Computed values

bare Ru(0001), surface Ru atom (bonded to 9 Ru, and to Cl and W of the adsorbate; 0.1 Å above the adsorbate-free surface's top heavy atom; one of 2 alike) beside reacted WCl5 (split into Cl3W (on Ru) and 2 × Cl (on Ru)), coverage 0.99 per nm²
functional: RPBE ΔSCF on r2SCAN+rVV10 geometries
remark: its lab check passed, but had no case like this; other products may be lower
binding energy of the Ru 3d5/2 photoemission line (zero at the Fermi level, calibrated using one measured line): 279.71 eV
Ru 3d5/2 binding energy shift relative to the substrate peak: -0.28 eV

clean RuAl(110) slab, surface Ru atom (bonded to 6 Al and 4 Ru, and to C and Al of the adsorbate; 0.2 Å above the adsorbate-free surface's top heavy atom) beside intact adsorbed AlMe2Cl, coverage 1.00 × 10¹⁴ cm⁻²
functional: RPBE ΔSCF on r2SCAN+rVV10 geometries
remark: its lab check passed, but had no case like this; its calibration, in a metal, may not carry over; at best metastable, as a reacted form is lower
binding energy of the Ru 3d5/2 photoemission line (zero at the Fermi level, calibrated using one measured line): 278.94 eV